[PBE] GaAl2PAs2 (Cm, #8), -2.25% biaxial strain in the (001) plane: mean electron effective mass = 0.35 electron masses
[Tersoff (force field)] SiGe11 (P3m1), +0.75% uniaxial strain along [11-20]: volume = 22.5 Å³ per atom
[r2SCAN] KScHf2O6 (Amm2, #38): computed band gap = 3.92 eV
[PET-MAD-S 1.6 (machine-learned potential)] NaAg3Al (P6/mmm, #191): volume = 19.3 Å³ per atom
[LDA+SOC] Ti2TaVSi4 (Pmmm), +1.5% uniaxial strain along [010]: density of states within about 0.2 eV of the Fermi level = 0.540 states/eV per atom
[PET-MAD-S 1.6+D3(BJ) (machine-learned potential)] Sc2InAl2N5 (R-3m, #166): lowest optical phonon at the zone centre (negative if imaginary) = 108.2 cm⁻¹
[SevenNet-l3i5 (machine-learned potential)] VCo3Si4 (R3): volume = 11.7 Å³ per atom
[PBEsol] TiNb3CN3 (P4/mmm, #123), -2% biaxial strain in the (001) plane (remark: doubtful: the k-mesh, or the interpolation on it, may be too coarse): density of states within about 0.2 eV of the Fermi level = 0.425 states/eV per atom